Relaxed structures from a DFT study of W(CH3)6 adsorbed on Si-terminated tetragonal WSi2(112) precovered with 6.4 Cl per nm²

They can include metastable forms and reference structures, such as a clean host or a free molecule. Learned potentials proposed many of the starting structures, and made any amorphous part.

A slab (C6Cl8H18Si60W25, net moment 1.6 μB), relaxed in rev-vdW-DF2 with the first 48 atoms held:
117
Lattice="12.8777 0 0 -3.2607 9.6582 0 0 0 30" pbc="T T F"
Si 3.079 3.092 6
Si 9.518 3.092 6
Si -0.154 6.311 6
Si 6.285 6.311 6
Si 3.051 9.531 6
Si 9.49 9.531 6
Si 5.51 2.3 6.67
Si 11.949 2.3 6.67
Si 2.276 5.519 6.67
Si 8.715 5.519 6.67
Si -0.957 8.739 6.67
Si 5.482 8.739 6.67
W 1.479 1.485 7.321
W 7.918 1.485 7.321
W 4.685 4.705 7.321
W 11.124 4.705 7.321
W 1.451 7.924 7.321
W 7.89 7.924 7.321
Si 3.887 0.671 7.973
Si 10.326 0.671 7.973
Si 0.654 3.89 7.973
Si 7.093 3.89 7.973
Si 3.86 7.109 7.973
Si 10.299 7.109 7.973
Si 3.085 3.098 8.643
Si 9.524 3.098 8.643
Si -0.148 6.317 8.643
Si 6.29 6.317 8.643
Si 3.057 9.537 8.643
Si 9.496 9.537 8.643
W 5.493 2.283 9.294
W 11.932 2.283 9.294
W 2.26 5.503 9.294
W 8.699 5.503 9.294
W -0.973 8.722 9.294
W 5.465 8.722 9.294
Si 1.462 1.468 9.946
Si 7.901 1.468 9.946
Si 4.668 4.688 9.946
Si 11.107 4.688 9.946
Si 1.435 7.907 9.946
Si 7.874 7.907 9.946
Si 3.893 0.676 10.616
Si 10.332 0.676 10.616
Si 0.66 3.896 10.616
Si 7.099 3.896 10.616
Si 3.866 7.115 10.616
Si 10.304 7.115 10.616
W 3.068 3.088 11.239
W 9.506 3.091 11.235
W 3.047 9.526 11.238
W 9.488 9.525 11.237
W -0.15 6.312 11.263
W 6.29 6.313 11.258
Si 2.275 5.51 11.868
Si 8.716 5.514 11.866
Si -0.949 8.758 11.876
Si 5.486 8.766 11.88
Si 5.505 2.285 12.008
Si 11.937 2.285 12.01
Si 1.455 1.486 12.788
Si 7.885 1.478 12.804
Si 4.673 4.673 12.772
Si 11.114 4.678 12.774
Si 1.436 7.901 12.795
Si 7.877 7.899 12.793
W 3.877 7.134 13.123
W 10.317 7.138 13.127
W 3.91 0.682 13.207
W 10.341 0.677 13.211
W 0.695 3.938 13.195
W 7.139 3.947 13.184
Si 3.082 3.097 13.819
Si 9.54 3.073 13.801
Si -0.206 6.291 13.844
Si 6.238 6.28 13.833
Si 3.079 9.493 13.828
Si 9.493 9.523 13.809
Si 8.845 5.533 14.449
Si 2.378 5.561 14.453
Si 5.587 8.692 14.493
Si -0.935 8.783 14.487
Si 4.677 1.433 15.451
Cl -0.175 3.021 15.466
Cl 6.295 3.075 15.464
Si 11.034 1.313 15.613
H 8.728 8.737 16.373
H 9.578 3.233 16.502
Cl 2.31 5.713 16.551
Cl 8.693 5.689 16.552
Cl 5.507 8.415 16.59
Cl -0.977 8.538 16.583
C 11.923 0.101 16.777
Cl 5.645 0.157 16.839
C 9.921 2.245 16.832
Cl 3.378 2.405 16.835
H 0.067 0.439 17
H 9.033 1.618 17.017
H -0.47 5.237 17.376
H 11.361 0.046 17.723
H 10.454 2.37 17.79
H 0.986 2.317 18.317
H 10.971 4.884 18.388
C -0.897 5.338 18.391
H -1.004 6.418 18.608
H 2.822 5.082 19.201
H -0.43 1.885 19.327
C 0.54 2.417 19.324
W 0.295 4.417 19.799
H 1.21 1.915 20.048
C 2.15 5.315 20.047
H 2.054 6.415 20.113
H 2.624 4.949 20.978
H 11.171 4.089 21.544
C -0.711 4.566 21.612
H -0.859 5.624 21.898
H -0.149 4.066 22.423

A slab (C6Cl8H18Si60W25), relaxed in rev-vdW-DF2 with the first 48 atoms held:
117
Lattice="12.8777 0 0 -3.2607 9.6582 0 0 0 30" pbc="T T F"
Si 3.079 3.092 6
Si 9.518 3.092 6
Si -0.154 6.311 6
Si 6.285 6.311 6
Si 3.051 9.531 6
Si 9.49 9.531 6
Si 5.51 2.3 6.67
Si 11.949 2.3 6.67
Si 2.276 5.519 6.67
Si 8.715 5.519 6.67
Si -0.957 8.739 6.67
Si 5.482 8.739 6.67
W 1.479 1.485 7.321
W 7.918 1.485 7.321
W 4.685 4.705 7.321
W 11.124 4.705 7.321
W 1.451 7.924 7.321
W 7.89 7.924 7.321
Si 3.887 0.671 7.973
Si 10.326 0.671 7.973
Si 0.654 3.89 7.973
Si 7.093 3.89 7.973
Si 3.86 7.109 7.973
Si 10.299 7.109 7.973
Si 3.085 3.098 8.643
Si 9.524 3.098 8.643
Si -0.148 6.317 8.643
Si 6.29 6.317 8.643
Si 3.057 9.537 8.643
Si 9.496 9.537 8.643
W 5.493 2.283 9.294
W 11.932 2.283 9.294
W 2.26 5.503 9.294
W 8.699 5.503 9.294
W -0.973 8.722 9.294
W 5.465 8.722 9.294
Si 1.462 1.468 9.946
Si 7.901 1.468 9.946
Si 4.668 4.688 9.946
Si 11.107 4.688 9.946
Si 1.435 7.907 9.946
Si 7.874 7.907 9.946
Si 3.893 0.676 10.616
Si 10.332 0.676 10.616
Si 0.66 3.896 10.616
Si 7.099 3.896 10.616
Si 3.866 7.115 10.616
Si 10.304 7.115 10.616
W 3.07 3.09 11.255
W 9.509 3.09 11.253
W -0.143 6.306 11.255
W 6.297 6.305 11.255
W 3.042 9.534 11.277
W 9.481 9.533 11.282
Si 2.274 5.518 11.871
Si 8.712 5.518 11.879
Si -0.959 8.738 11.879
Si 5.48 8.736 11.874
Si 5.503 2.281 12.022
Si 11.943 2.281 12.019
Si 1.462 1.497 12.728
Si 7.9 1.499 12.723
Si 4.682 4.664 12.759
Si 11.12 4.665 12.755
Si 1.456 7.894 12.774
Si 7.897 7.895 12.771
W 3.887 7.114 13.12
W 10.325 7.113 13.128
W 3.868 0.672 13.181
W 10.303 0.672 13.173
W 0.709 3.957 13.175
W 7.148 3.955 13.177
Si 3.086 3.053 13.841
Si 9.525 3.05 13.834
Si -0.171 6.272 13.832
Si 6.269 6.272 13.833
Si 3.183 9.434 13.847
Si 9.617 9.436 13.862
Si 2.524 5.434 14.463
Si 8.982 5.416 14.486
Si -0.755 8.608 14.519
Si 5.677 8.61 14.511
Si 11.569 1.323 15.137
Si 5.152 1.3 15.154
Cl -0.097 3.132 15.447
Cl 6.346 3.126 15.458
Cl 8.914 5.415 16.576
Cl 2.462 5.527 16.55
Cl -0.998 8.46 16.592
Cl 5.406 8.471 16.579
Cl 5.102 0.74 17.129
Cl 11.405 0.818 17.128
H 2.377 2.8 17.623
H 0.977 1.797 18.11
H -0.193 5.205 18.075
H -0.896 3.577 18.34
C 1.89 2.302 18.476
C -0.449 4.459 18.841
H 2.571 1.532 18.866
H 3.661 4.207 18.962
H 1.602 6.206 19.212
H -1.214 4.889 19.507
W 1.164 3.641 19.961
C 3.331 3.961 19.986
H 12.241 1.752 20.07
C 1.394 5.805 20.22
H 3.779 2.988 20.258
H 0.431 6.225 20.555
H 3.713 4.724 20.672
C -0.03 2.156 20.904
H 2.183 6.142 20.9
H 0.576 1.332 21.311
H -0.713 2.509 21.689
C 1.633 3.876 22.08
H 2.412 4.602 22.336
H 1.912 2.892 22.491
H 0.689 4.187 22.561

A slab (C6Cl8H18Si60W25), relaxed in rev-vdW-DF2 with the first 48 atoms held:
117
Lattice="12.8777 0 0 -3.2607 9.6582 0 0 0 30" pbc="T T F"
Si 3.079 3.092 6
Si 9.518 3.092 6
Si -0.154 6.311 6
Si 6.285 6.311 6
Si 3.051 9.531 6
Si 9.49 9.531 6
Si 5.51 2.3 6.67
Si 11.949 2.3 6.67
Si 2.276 5.519 6.67
Si 8.715 5.519 6.67
Si -0.957 8.739 6.67
Si 5.482 8.739 6.67
W 1.479 1.485 7.321
W 7.918 1.485 7.321
W 4.685 4.705 7.321
W 11.124 4.705 7.321
W 1.451 7.924 7.321
W 7.89 7.924 7.321
Si 3.887 0.671 7.973
Si 10.326 0.671 7.973
Si 0.654 3.89 7.973
Si 7.093 3.89 7.973
Si 3.86 7.109 7.973
Si 10.299 7.109 7.973
Si 3.085 3.098 8.643
Si 9.524 3.098 8.643
Si -0.148 6.317 8.643
Si 6.29 6.317 8.643
Si 3.057 9.537 8.643
Si 9.496 9.537 8.643
W 5.493 2.283 9.294
W 11.932 2.283 9.294
W 2.26 5.503 9.294
W 8.699 5.503 9.294
W -0.973 8.722 9.294
W 5.465 8.722 9.294
Si 1.462 1.468 9.946
Si 7.901 1.468 9.946
Si 4.668 4.688 9.946
Si 11.107 4.688 9.946
Si 1.435 7.907 9.946
Si 7.874 7.907 9.946
Si 3.893 0.676 10.616
Si 10.332 0.676 10.616
Si 0.66 3.896 10.616
Si 7.099 3.896 10.616
Si 3.866 7.115 10.616
Si 10.304 7.115 10.616
W 9.509 3.089 11.25
W 3.07 3.09 11.254
W -0.142 6.306 11.255
W 6.296 6.307 11.261
W 3.041 9.534 11.277
W 9.481 9.534 11.279
Si 2.274 5.517 11.875
Si 8.711 5.519 11.877
Si -0.959 8.737 11.876
Si 5.48 8.737 11.875
Si 5.504 2.284 12.021
Si 11.944 2.281 12.019
Si 1.463 1.498 12.725
Si 7.898 1.496 12.724
Si 4.683 4.667 12.763
Si 11.122 4.663 12.753
Si 1.455 7.894 12.771
Si 7.898 7.894 12.774
W 3.883 7.116 13.127
W 10.328 7.113 13.124
W 3.868 0.673 13.178
W 10.306 0.673 13.175
W 0.708 3.955 13.175
W 7.15 3.956 13.178
Si 9.526 3.042 13.826
Si 3.087 3.056 13.835
Si -0.169 6.272 13.832
Si 6.269 6.275 13.846
Si 3.167 9.439 13.85
Si 9.62 9.432 13.854
Si 2.518 5.432 14.478
Si 9.014 5.393 14.475
Si -0.756 8.609 14.514
Si 5.654 8.63 14.502
Si 11.584 1.306 15.146
Si 5.138 1.326 15.151
Cl -0.092 3.123 15.456
Cl 6.353 3.132 15.457
Cl 2.42 5.447 16.562
Cl 9.008 5.369 16.565
Cl -1.014 8.477 16.585
Cl 5.341 8.568 16.576
Cl 5.035 0.807 17.138
Cl 11.477 0.773 17.131
H 5.585 5.808 17.762
H 7.342 7.306 18.273
H 6.76 4.713 18.545
H 5.013 4.325 18.586
C 5.747 5.139 18.629
H 3.223 6.914 19.112
C 7.409 7.107 19.35
H 3.281 5.161 19.472
H 8.224 6.384 19.525
H 4.608 8.815 19.482
C 3.556 6.155 19.838
H 7.678 8.05 19.867
W 5.654 6.474 20.362
C 4.794 8.415 20.492
H 4.519 3.861 20.588
H 3.022 6.339 20.789
H 5.588 9.031 20.958
H 3.876 8.523 21.084
H 6.177 3.994 21.235
C 5.193 4.494 21.173
H 4.799 4.586 22.198
C 6.532 6.509 22.297
H 7.115 7.45 22.305
H 7.205 5.68 22.553
H 5.757 6.585 23.076

A slab (C6Cl8H18Si60W25), relaxed in rev-vdW-DF2 with the first 48 atoms held:
117
Lattice="12.8777 0 0 -3.2607 9.6582 0 0 0 30" pbc="T T F"
Si 3.079 3.092 6
Si 9.518 3.092 6
Si -0.154 6.311 6
Si 6.285 6.311 6
Si 3.051 9.531 6
Si 9.49 9.531 6
Si 5.51 2.3 6.67
Si 11.949 2.3 6.67
Si 2.276 5.519 6.67
Si 8.715 5.519 6.67
Si -0.957 8.739 6.67
Si 5.482 8.739 6.67
W 1.479 1.485 7.321
W 7.918 1.485 7.321
W 4.685 4.705 7.321
W 11.124 4.705 7.321
W 1.451 7.924 7.321
W 7.89 7.924 7.321
Si 3.887 0.671 7.973
Si 10.326 0.671 7.973
Si 0.654 3.89 7.973
Si 7.093 3.89 7.973
Si 3.86 7.109 7.973
Si 10.299 7.109 7.973
Si 3.085 3.098 8.643
Si 9.524 3.098 8.643
Si -0.148 6.317 8.643
Si 6.29 6.317 8.643
Si 3.057 9.537 8.643
Si 9.496 9.537 8.643
W 5.493 2.283 9.294
W 11.932 2.283 9.294
W 2.26 5.503 9.294
W 8.699 5.503 9.294
W -0.973 8.722 9.294
W 5.465 8.722 9.294
Si 1.462 1.468 9.946
Si 7.901 1.468 9.946
Si 4.668 4.688 9.946
Si 11.107 4.688 9.946
Si 1.435 7.907 9.946
Si 7.874 7.907 9.946
Si 3.893 0.676 10.616
Si 10.332 0.676 10.616
Si 0.66 3.896 10.616
Si 7.099 3.896 10.616
Si 3.866 7.115 10.616
Si 10.304 7.115 10.616
W 3.07 3.089 11.253
W 9.509 3.09 11.254
W -0.143 6.306 11.257
W 6.296 6.306 11.255
W 3.042 9.534 11.279
W 9.481 9.533 11.28
Si 2.274 5.519 11.872
Si 8.713 5.517 11.877
Si -0.96 8.736 11.878
Si 5.479 8.737 11.875
Si 5.504 2.281 12.021
Si 11.943 2.281 12.019
Si 1.462 1.496 12.723
Si 7.9 1.498 12.727
Si 4.683 4.665 12.756
Si 11.121 4.664 12.761
Si 1.456 7.894 12.774
Si 7.895 7.895 12.771
W 3.887 7.115 13.122
W 10.324 7.113 13.128
W 3.867 0.672 13.178
W 10.304 0.672 13.174
W 0.711 3.955 13.174
W 7.147 3.955 13.175
Si 3.089 3.051 13.835
Si 9.525 3.055 13.837
Si -0.171 6.271 13.836
Si 6.268 6.274 13.832
Si 3.176 9.437 13.856
Si 9.617 9.434 13.858
Si 2.538 5.423 14.465
Si 8.961 5.43 14.484
Si -0.763 8.612 14.518
Si 5.674 8.613 14.511
Si 11.573 1.317 15.14
Si 5.133 1.315 15.153
Cl -0.072 3.113 15.443
Cl 6.346 3.128 15.454
Cl 8.86 5.443 16.572
Cl 2.493 5.484 16.555
Cl -1.019 8.481 16.59
Cl 5.409 8.477 16.581
Cl 5.015 0.806 17.139
Cl 11.426 0.816 17.132
H -0.38 5.375 17.666
H -1.18 3.833 18.113
H 2.369 2.982 18.156
H 0.787 2.16 18.327
C -0.786 4.791 18.506
C 1.607 2.659 18.878
H -1.631 5.348 18.939
H 1.068 6.676 18.955
H 3.177 4.837 19.306
H 2.057 1.915 19.555
W 0.622 4.188 19.982
C 0.77 6.376 19.975
H 11.786 2.222 20.053
H -0.24 6.78 20.161
C 2.75 4.608 20.297
H 3.226 3.681 20.661
H 1.466 6.827 20.691
C -0.747 2.845 20.902
H 2.999 5.425 20.982
H 11.253 3.347 21.335
H -0.312 2.182 21.662
C 0.751 4.699 22.098
H -0.269 4.927 22.45
H 1.411 5.531 22.366
H 1.093 3.793 22.627
